HSE06 predicts that Cr$_{\mathrm{Al}}$ in corundum (alumina) (charge +2, spin 1/2, about C1 symmetry, nucleus: Al with 6 O at 1.84 to 1.95 Å, 3.3 Å from the atom with the most spin) (remark: the isotropic part lacks core polarization) has an aluminum-27 A-tensor principal value closest to zero of 6.58 MHz, an intermediate-magnitude principal value of the ²⁷Al hyperfine tensor of 6.80 MHz and an aluminum-27 A-tensor principal value with the largest magnitude of 10.4 MHz.
PBEsol ΔSCF on r2SCAN+rVV10 geometries gives an O atom (bonded to S, and to W of the surface) of intact adsorbed MeSO3H on clean (110) surface of tungsten (adsorbate coverage of 0.88 per nm²) (remark: not checked against measurements; at best metastable, as a reacted form is lower) a core-level O 1s binding-energy shift (relative to O bonded to S in gaseous MeSO3H, 1.43 Å from its heavy neighbour, after adding the adsorbate-free surface's work function) of -0.97 eV.
ωB97M-V//ωB97X-D3(BJ) predicts that the entrance complex for the Ir(PF$_3$)$_4$ + NH$_3$ abstraction channel of the gas-phase IrH(PF$_3$)$_4$ + NH$_2$ reaction (spin multiplicity 2) (remark: not checked against measurements; strong spin-orbit coupling is left out) has an enthalpy relative to the separated reactants at 298 K of -7.3 kJ mol⁻¹.
harmonic transition-state theory on optB88-vdW//rev-vdW-DF2 predicts that SiBrI$_3$* → SiI$_3$* + Br* on C49 TiSi$_2$(021) (Si-terminated, a < c < b setting) (remark: the same calculation in rev-vdW-DF2 missed its lab check on barriers; the surface itself rearranges; an adsorbate has partly split; a lower path, on which other bonds change too, may exist; further bonds break past the saddle) has a log₁₀(k_−1/s⁻¹), reverse step, per site with θ = 1 for each reacting adsorbate, T = 300 °C of -5.0.
PBE0-D4//rev-vdW-DF2 gives solid Mg(C9H15BN)2 (C9H15BN has SMILES CC1=CB(N(C)C)C=C(C)[CH-]1) (2 formula units per primitive cell of the P21/c molecular crystal) (remark: the same calculation in rev-vdW-DF2 missed its lab check on differences between like compounds) a magnitude of the static lattice energy (vibrations neglected) of 107.7 kJ mol⁻¹, a subl. enthalpy (298 K) of 102.7 kJ mol⁻¹ and a D4 dispersion contribution to the static sublimation energy of 116.6 kJ mol⁻¹.
HSE06 gives the Ti$_{\mathrm{Al}}$–Si$_{\mathrm{Al}}$ pair in 2H-aluminum nitride (charge +1, spin 1/2, about C1 symmetry, nucleus: Al with 4 N at 1.86 to 1.95 Å, 3.15 Å from the atom with the most spin) a quadrupole coupling constant C$_Q$(²⁷Al) of 4.85 MHz, a nuclear quadrupole coupling asymmetry η of 0.09, a Voronoi spin population of the atom of 0.003 electrons, an integrated s spin density inside the atomic PAW sphere of 0.001 electrons and a PAW-sphere p spin population of the atom of 0.001 electrons.
r2SCAN on r2SCAN+rVV10 geometries gives an F atom (in F4W; bonded to W; accepting an H bond from O; one of 3 alike) of the adsorbed product of the step O-H* + O-WF5* → (O)2WF4* + HF (earlier: WF6 binds at O-H and loses F as HF) on amorphous InGaZnO4 with 6.9 OH per nm² (coverage 0.86 per nm²) (remark: one small patch, and a learned potential made the glass; the surface is metastable, as it has a lower form; the product may have lower forms) a Bader charge on F in the ground state of -0.67 e, a Bader charge of F with the core hole (hole charge included) of 0.02 e, a change in adsorbate Bader electron population from the ground state to the core-hole state (overestimates electron transfer) of 0.32 and a range of initial-state F 1s core-level shifts among like atoms (max − min) of 0.35 eV.
r²SCAN gives an ordered alloy with aluminum at a site fraction x = 1/8 on the gallium sublattice of GaAs (gallium arsenide) [F-43m] (cell formula Ga$_7$AlAs$_8$, SG F-43m, charge 0, shear plane (111), shear direction [11-2], other σ$_{ij}$ = 0) a strain energy at 1.4% shear strain of 0.6 meV/atom, a strain energy at 3.5% shear strain of 3.3 meV/atom, a strain energy at 7% shear strain of 12.7 meV/atom, a strain energy at 10.5% shear strain of 27.5 meV/atom, a strain energy at 14% shear strain of 46.9 meV/atom and a strain energy at 17.5% shear strain of 70.2 meV/atom.
r2SCAN on HSE06 geometries predicts that Si$_{\mathrm{B}}$ in BN (boron nitride) [F-43m] (charge 0, spin 1/2, about C3v symmetry, nucleus: N with 4 B at 1.55 to 1.57 Å, 3.94 Å from the atom with the most spin, mean of 3 alike) (remark: this charge is never the stable one; the cell is far too small for this state; in a test radical the isotropic part was over 25% off the all-electron value) has a ¹⁴N Fermi contact hyperfine constant of 16.0 MHz and a ¹⁴N anisotropic hyperfine constant b (A∥ = a + 2b) of 0.01 MHz.
r²SCAN predicts that a near-interface Ga vacancy, SiO$_2$ on (1-100) GaN (6.3 Å into the GaN from interface 1, at a site bonded to 4 N, Fermi level at the VBM of GaN, against α-Ga) (remark: one site in one model; not checked against measurements) has a formation energy (q = 0) of 7.38 eV, a formation energy (q = -1) of 8.37 eV, a formation energy (q = -2) of 9.76 eV and a formation energy (q = -3) of 11.62 eV.
PBEsol predicts that polar orthorhombic (Pca21) Hf0.5Zr0.5O2 with Sr on 3.12% of the cation sites and compensating vacancies on 1.56% of the O sites ((111) film at -1% biaxial strain, one quasi-random Zr16Hf15SrO63 cell, uniform polarization reversal through the tetragonal structure) (remark: the same calculation in r2SCAN+rVV10 missed its lab check; real films switch at far lower fields) has an intrinsic coercive field for forward switching, from the steepest slope of the energy path of 10.7 MV/cm and an intrinsic coercive field for backward switching, from the steepest slope of the energy path of 8.0 MV/cm.
r2SCAN+rVV10 on r2SCAN geometries predicts that (001) cleavage through a layer of substitutional Al on Si sites in MoSi$_2$ (molybdenum disilicide) [I4/mmm] (C11b-type structure, Al coverage 2.44 nm⁻² (1 per 4 in-plane primitive cells), neutral supercell, cut across a 1.33 Å interplanar gap, both faces Si-terminated) (remark: not checked against measurements) has a change in relaxed work of separation per Al atom (bulk-to-surface segregation energy, negative if embrittling) of -0.20 eV, a relative change in relaxed W$_{sep}$ vs. the pure crystal of -1.4 % and a relaxed work of separation W$_{sep}$ (both surfaces combined) of 5.40 J/m^2.
r2SCAN with semicore states gives a Zn atom (bonded to 4 O at 1.94 to 2.10 Å) in amorphous mixed oxide of indium, gallium and zinc in the atomic proportions 1:4:1 (defect-free, melt-quenched sample 8) (remark: such values missed their lab check; a learned potential made the glass) a ⁶⁷Zn quadrupole coupling constant (C_Q) of 22.2 MHz.
PBE0-D3(BJ)//ωB97X-D3(BJ) gives the gas-phase oxidative addition Pt(acac)2 + N2H4 → Pt(acac)2(NH2)2 (acac: acetylacetonate) (remark: the same calculation in ωB97M-V missed its lab check on transition metals' reaction enthalpies) a heat of reaction ΔH at 298 K of -11.9 kJ mol⁻¹.
PBEsol gives planar-constrained hexagonal h-ZnO with 8.33% of the cations replaced by Na and 8.33% by Ga (zero pressure, one Zn$_{40}$Na$_4$Ga$_4$O$_{48}$ SQS) (remark: not checked against measurements) a relative energy with respect to the wurtzite phase of 83.0 meV per formula unit.
optB88-vdW on rev-vdW-DF2 geometries gives an ordered monolayer of the alkyne C8H6 (R-C≡CH → RCC* + ½ H2, R = phenyl) on adsorbate-free NiAl(110) (molecules packed at 3.46 per nm², 2 to a cell) (remark: not checked against measurements; noisy by about 0.05 eV) a Φ$_{bare}$ of 4.89 eV.
PW6B95-D3(BJ)//ωB97X-D3(BJ) gives Rh(CH$_2$CHCH$_2$)(CO)$_2$ + CH$_3$C(O)OH → Rh(CH$_3$C(O)O)(CO)$_2$ + CH$_3$CHCH$_2$ (protonolysis, gas phase) (remark: the same calculation in ωB97M-V missed its lab check on activation energies; part of the path wasn't followed, so the barrier may be higher) an enthalpy barrier at 298 K with respect to the free reactants on the singlet potential energy surface of 68.7 kJ mol⁻¹.
r2SCAN+rVV10 predicts that the reaction O-Fe(C5H5)* + N2H4 → O-Fe(NHNH2)* + CpH (co-reactant's ligand exchange; following O-H* + FeCp2 → O-Fe(C5H5)* + CpH; the grafted Fe is bonded to one O and one OH of the surface) on α-cristobalite SiO2(101) with 4.9 single silanols per nm² (1.63 nm² cell) has a Bader charge of the reacting Fe atom at the transition state of 1.26 e, a Bader charge of the reacting N atom at the transition state of -0.84 e and a Bader charge of the reacting H atom at the transition state of 0.29 e.
r2SCAN+rVV10 on rescaled PBEsol geometries predicts that the Al impurity on the (111) surface of Ir (iridium) [Fm-3m] (unreconstructed stepped (332) slab, type-B close-packed step edge with a triangular microfacet, terraces 12.5 Å across, 8.1 Å of step per Al atom) (remark: this method missed its lab check) has a step binding energy (most stable step site vs. most stable terrace site, positive if the step is favored) of 0.49 eV, a step energy change Δβ per unit length (Al moved from terrace to step) of -60 meV/Å, a log10 of the step-to-terrace site occupancy ratio (most stable site of each, dilute Boltzmann estimate at 25 °C) of 8.3, a log10 of the step-to-terrace site occupancy ratio (most stable site of each, dilute Boltzmann estimate at 200 °C) of 5.2 and a log10 of the step-to-terrace site occupancy ratio (most stable site of each, dilute Boltzmann estimate at 400 °C) of 3.7.
harmonic transition-state theory on RPBE//rev-vdW-DF2 predicts that the reaction MoCp2Cl2* + Al* → MoCp2Cl* + AlCl* on Mo(110) (remark: an adsorbate's ring lies on the surface, and has nearly left its metal; further bonds break past the saddle) has a log₁₀(k_−1/s⁻¹), reverse step, per site with θ = 1 for each reacting adsorbate, T = 300 °C of -12.8.
PBEsol on r2SCAN geometries gives vacancy-mediated migration of potassium in TiRu [Pm-3m] (substituting for Ti, as a complex with a vacant Ti site) (remark: the same calculation in r2SCAN missed its lab check; may not be converged with the cell's size; an upper bound) an activation energy of diffusion at a fixed vacancy concentration of 2.69 eV.
r2SCAN with semicore states gives an O atom (bonded to 2 In and 1 Ga at 1.87 to 2.33 Å) in In-Ga-O in the amorphous phase (In:Ga at. ratio 3:1) (defect-free, melt-quenched sample 7) (remark: such values missed their lab check; a learned potential made the glass) a C_Q(¹⁷O) of -3.48 MHz.
rev-vdW-DF2 gives the band of the antisymmetric deformation of CH3 bonded to Si (6 modes per cell) at the reacting site after the step N-H* + SiMe3(NMe2) → N-SiMe3* + HNMe2 on GaN(10-10) surface with each top-layer Ga capped by one NH$_2$ and each top-layer N by one H (cell area 1.0 nm²) (remark: the product may have lower forms) an intensity-weighted harmonic frequency ΣI_iω_i/ΣI_i of 1405 1/cm.
LAK on r2SCAN geometries gives an O atom (bonded to 4 In; 2.77 Å from the defect) at interstitial H (charge -1; as H on metal; nearest metals In at 1.8 Å, In at 1.8 Å, Ga at 3.0 Å, Ga at 3.1 Å and In at 3.3 Å) in In-Ga-O in the amorphous phase (In:Ga at. ratio 2:1) (remark: such values missed their lab check; a learned potential made the glass; usually not the lowest form at this charge) a C_Q(¹⁷O) of 2.99 MHz.
r2SCAN on HSE06 geometries predicts that Ga$_{\mathrm{Si}}$ in 3C-silicon carbide (3C polytype, charge 0, spin 1/2, about C3v symmetry, nucleus: Ga with 4 C at 1.98 to 2.11 Å, part of the defect, 2.11 Å from the atom with the most spin) has a ⁶⁹Ga quadrupole coupling constant of 38.4 MHz and a Voronoi spin population of the atom of 0.028 electrons.
r²SCAN gives B$_{\mathrm{i}}$ in ZrC (zirconium carbide) [Fm-3m] (ground-state configuration, B adjacent to 3 C and 1 Zr) (remark: rough, from a coarse k-mesh) a relaxation volume ΔV$_{rel}$ of 7.7 Å³.
transition-state theory with Eckart tunneling on ωB97M-V//ωB97X-D3(BJ) predicts that the gas-phase abstraction WH2Cp2 + F → WHCp2 + HF (remark: not checked against measurements; in ωB97M-V at 300 °C it's limited by collisions, so only an upper bound; overstated, as the saddle lies below the reactants; strong spin-orbit coupling is left out) has a log10(k$_∞$/cm³ molecule⁻¹ s⁻¹) at 100 °C of -9.3, a log10(k$_∞$/cm³ molecule⁻¹ s⁻¹) at 200 °C of -9.2, a log10(k$_∞$/cm³ molecule⁻¹ s⁻¹) at 300 °C of -9.2 and a log10(k$_∞$/cm³ molecule⁻¹ s⁻¹) at 400 °C of -9.2.
rev-vdW-DF2 gives Rh(cyclo[CH2CHCHCHCHCH])(MeCp) adsorbed on Rh(100) (remark: a bond is so stretched that an adsorbate may be little more than its pieces) a net charge of the adsorbed species by Bader analysis of -0.29 e, an adsorption-induced work function shift Δφ for a surface area of 1.82 nm² per adsorbate of -1.03 eV and a highest unscaled harmonic adsorbate frequency ω$_{max}$ of 3095 1/cm.
PW6B95-D3(BJ)//ωB97X-D3(BJ) predicts that the gas-phase protolysis TiCpCl3 + N2H4 → Ti(NH2NH)CpCl2 + HCl (remark: the same calculation in ωB97M-V missed its lab check on transition metals' reaction enthalpies) has a heat of reaction ΔH at 298 K of 14.5 kJ mol⁻¹.
HSE06-D3(BJ)//r2SCAN+rVV10 gives the reaction Ga(NH3)2* + 3 F* → Ga vacancy + GaF3(NH3)2(g) at a top Ga atom (originally bonded to 5 F) on a-GaF$_3$ (1.39 nm² surface cell) (remark: not checked against measurements; one site of one small amorphous model) a desorption energy of the etching product of 3.39 eV.
PBEsol on HSE06 geometries gives P$_{\mathrm{Ga}}$ in 3C-gallium phosphide (charge +1, spin 1/2, about C3v symmetry, nucleus: P with 3 Ga at 2.34 to 2.35 Å and 1 P at 2.57 Å, with the most spin) a Voronoi spin population of the atom of 0.316 electrons.
scalar-relativistic r2SCAN predicts that a pair of neutral Hf and Tl atoms in vacuum (lowest state identified, negative values mean the thallium end is negative) has a permanent dipole moment (PDM) at R = 1 Å of -4.66 D, a permanent dipole moment (PDM) at R = 1.1 Å of -0.16 D, a permanent dipole moment (PDM) at R = 1.2 Å of -0.78 D, a permanent dipole moment (PDM) at R = 1.3 Å of -1.38 D, a permanent dipole moment (PDM) at R = 1.4 Å of -1.78 D and a permanent dipole moment (PDM) at R = 1.5 Å of -1.91 D.